With DFT-r2SCAN, we obtain for tetragonal O₁₀Sn₃Ti₂ [No. 113] a calculated smallest direct gap of 2.311 eV.